Computed values

Crystal  Space group  Case  Functional  Remark  Result
rutile GeO2  P42/mnm  K on Ge's site  r2SCAN with HSE06 band edges + a polaron self-interaction correction  -  zero phonon line (electron capture at charge -2) 1.39 eV; relaxation energy (electron capture at charge -2) 1.28 eV; mean phonon energy (electron capture at charge -2) 64 meV; lower bound on the Huang Rhys factor (electron capture at charge -2) 20.1; classical barrier to nonradiative capture (electron capture at charge -2) 0.00 eV
RuCl4 + N2H4 → Ru(NH2NH)Cl3 + HCl (gas-phase protonolysis)  -  -  PW6B95-D3(BJ)//ωB97X-D3(BJ)  the same calculation in ωB97M-V missed its lab check on transition metals' reaction enthalpies; a ground state's spin is unsure  reaction enthalpy at 298 K -60.2 kJ/mol
α-Al2O3(0001), chlorinated, with terminal Cl and bridging OH coverages of 5.1 and 5.1 nm⁻²  -  reaction O-H* + SiH2Cl2 → O-SiH2Cl* + HCl (first ligand exchange), 1.37 nm² supercell  r2SCAN+rVV10  this method missed its lab check on barriers  activation barrier (from the adsorbed state) 2.10 eV; transition-state energy (relative to the separated reactants) 1.85 eV; reverse barrier (from an intermediate) 0.42 eV; overall barrier (largest rise from any state to a later one, desorption included) 2.10 eV
amorphous In-Zn oxide (In:Zn = 5:1)  -  In atom (bonded to 5 O; 2.65 Å from the defect) at interstitial H (charge -1; as a hydroxyl; nearest metals Zn at 2.6 Å, In at 2.6 Å, In at 2.7 Å, In at 2.8 Å and In at 2.8 Å)  LAK on r2SCAN geometries  such values missed their lab check, which had only other elements; a learned potential made the glass; it may ionize in a larger cell; metals trap two of the electrons, and in HSE06 such forms are almost never as stable as charge +1; includes a lasting rearrangement of the glass  quadrupole coupling C_Q of ¹¹⁵In 315 MHz